Computed values

Formula & Symmetry & Case & observed & Functional & Computed bandgap energy [eV] \\
\hline
CdBr2 & - & two-dimensional structure & - & GGA-PBEsol & 3.32 \\
WTeSe & - & sheet, +0.75% biaxial strain in its plane & - & DFT-LDA & 1.40 \\
hexagonal La2O3 & P-3m1, trigonal & - & band gap = 6.0 eV (approximate) & PW91 & 3.84 \\
trigonal ordered InSe0.75S0.25 & P3m1, trigonal & - & - & B3LYP & 1.48 \\